First-principles data

r²SCAN gives HfGe$_{2}$N$_{4}$ (space group Fd$\bar{3}$m, No. 227) a volume per atom of 11 Å³ per atom.
PET-MAD-S 1.6 (machine-learned potential) gives Sn$_{3}$Y (space group Pm$\bar{3}$m, No. 221) a volume per atom of 26 Å³ per atom.
r²SCAN gives Pt$_{3}$Sr$_{2}$BaSb$_{3}$ (space group R32, No. 155) a volume per atom of 28 Å³ per atom.
PET-OMat-S (machine-learned potential) predicts that Ru$_{2}$Co$_{3}$Ir (space group P$\bar{3}$m1, No. 164) has a volume per atom of 13 Å³ per atom.